Task: estimate the r2SCAN+rVV10 result for a free-standing ZrO2 slab (parent phase: tetragonal P42/nmc, orientation: (101), cation layers: 3) (indexed in a 3.6 × 3.6 × 5.2 Å basis, double-sided H2O adsorption, 4 per side per 45 Å² cell) (remark: not checked against measurements; sensitive to the arrangement of H; the k-mesh can miss a band edge).
Answer: ionisation energy (mean of both faces) 5.99 eV, electron affinity (mean of both faces) 1.08 eV and computed band gap (counting any surface states) 4.9 eV

Q: What does r2SCAN+rVV10 give for a free-standing (111) slab of monoclinic (P21/c) HfO2 with 6 cation layers (without adsorbed species) (remark: the same calculation in HSE06 missed its lab check; the k-mesh can miss a band edge)?
A: The ionisation energy (from the bulk band edge, mean of both faces) is 7.38 eV.

Q: What does r2SCAN+rVV10 give for a free-standing (100) slab of polar orthorhombic (Pca21) Hf0.5Zr0.5O2 with 6 cation layers (P_s along c, interleaved Hf and Zr atomic layers, double-sided H2O adsorption, 1 per side per 26 Å² cell) (remark: not checked against measurements; sensitive to the arrangement of H; the k-mesh can miss a band edge)?
A: The ionisation energy (polarization's positive face) is 6.91 eV, the ionisation energy (polarization's negative face) is 7.11 eV, the electron affinity (polarization's positive face) is 2.52 eV, the electron affinity (polarization's negative face) is 2.72 eV and the computed band gap (counting any surface states) is 4.4 eV.

Q: What does r2SCAN+rVV10 give for the 10-cation-layer free-standing (110) slab of NaCl-type MgO (Fm-3m) (2×2 cell, with 2 × (O replaced by 2 F) on each face per 50 Å² cell) (remark: not checked against measurements; the k-mesh can miss a band edge)?
A: The ionisation energy (mean of both faces) is 7.31 eV, the electron affinity (mean of both faces) is 2.78 eV and the computed band gap (counting any surface states) is 4.5 eV.

Task: estimate the r2SCAN+rVV10 result for an unsupported 10-cation-layer slab model of the rutile (P42/mnm) TiO2 (001) surface (under +2% biaxial strain, clean surfaces) (remark: not checked against measurements; the k-mesh can miss a band edge).
Answer: ionisation energy (face with the higher vacuum level) 6.27 eV, ionisation energy (face with the lower vacuum level) 6.22 eV, electron affinity (face with the higher vacuum level) 3.65 eV, electron affinity (face with the lower vacuum level) 3.61 eV and computed band gap (counting any surface states) 2.6 eV

Task: estimate the r2SCAN+rVV10 result for a free-standing (110) film of 8 cation layers cut from cubic (fluorite, Fm-3m) CeO2 (with 1 NH3 taken up on each face per 42 Å² cell) (remark: the same calculation in HSE06 missed its lab check; sensitive to the arrangement of H; the k-mesh can miss a band edge).
Answer: ionisation energy (from the bulk band edge, mean of both faces) 4.89 eV

Q: What does r2SCAN+rVV10 give for a free-standing (100) film of 7 cation layers cut from body-centred tetragonal (P42/mnm) AlN (indexed with a = 5.3 Å, b = 5.3 Å, c = 3.1 Å, no adsorbates) (remark: the same calculation in HSE06 missed its lab check; the k-mesh can miss a band edge)?
A: The ionisation energy (from the bulk band edge, mean of both faces) is 6.21 eV.